Computed values

Sr₂AlO₃F (P4/nmm); r2SCAN; E_f -3.43 eV/atom
Na2Ga2Te3 (C2/m); HSE06; theoretical VBM–CBM gap 1.90 eV
Cs₂LiGeBr₅ (Cmc2₁); r2SCAN+rVV10; energy spacing of the two uppermost valence bands 0.00 eV
LaAg₂Al₁₀ (Fmmm); r2SCAN; avg. Bader vol. (La) 22.9 Å³; avg. Bader vol. (Ag) 22.1 Å³; avg. Bader vol. (Al) 16.6 Å³
Sr2Zn3InGe4 (P-4m2); r2SCAN; nearest-neighbour bond length d(Zn–Ge) 2.49 Å; nearest-neighbour bond length d(In–Ge) 2.73 Å; nearest-neighbour bond length d(Sr–Ge) 3.37 Å
Rh₄Zn₅Ge (C2/m); r2SCAN; atomic volume 13.6 A^3/atom
La₅Ru₂In (I4/mcm); r2SCAN; 5s-projected electron count per In site in the occupied bands 1.2; centre of gravity of the occupied In 5s states with respect to the Fermi energy -5.37 eV; 5p-projected electron count per In site in the occupied bands 2.3; centre of gravity of the occupied In 5p states with respect to the Fermi energy -1.15 eV
La₅Sn₂As (I4/mcm); r2SCAN; theoretical VBM–CBM gap 0.00 eV
Zr₅Al₁₁ (P4mm); r2SCAN; electronic DOS at the Fermi energy 0.32 per eV per atom
TlAg₂Np₃S₈ (R3m); r2SCAN+rVV10; on-site magnetic moment m_Np 2.98 μB
Ba₂Te₃ (P-1); r2SCAN+rVV10; me* 0.28 m0
RbZnCl3 (Cmc21); HSE06; theoretical VBM–CBM gap 5.85 eV
(H₃O)BePO₄ (Pna2₁); r2SCAN; me* (DOS) 0.55 m0; Nc at 300 K 1e+19 cm^-3; splitting between the lowest and second-lowest conduction bands 1.64 eV; mh* 4.1 m0; hole DOS mass mdh 4.4 m0; Nv at 300 K 2.3e+20 cm^-3
NbCo₄Ag (F-43m); r2SCAN; Co–Co nearest-neighbor distance 2.38 Å; nearest-neighbour bond length d(Co–Ag) 2.80 Å; nearest-neighbour bond length d(Nb–Co) 2.80 Å
FeC6O4Cl2·3H2O (C2/c); r2SCAN+U+rVV10; site-averaged Fe spin moment (incl. induced contributions) 4 μB
Ba₁₁Cd₆Sb₁₂ (C2/m); r2SCAN+rVV10 shifted to the HSE06 gap; theoretical absorption onset energy minus bandgap 0.33 eV; direct absorption edge (α = 10 μm⁻¹) 1.78 eV; direct absorption coefficient at 589 nm 21 per μm; limiting efficiency of a 0.5-micrometre-thick solar cell based on the direct absorption spectrum 18.2 %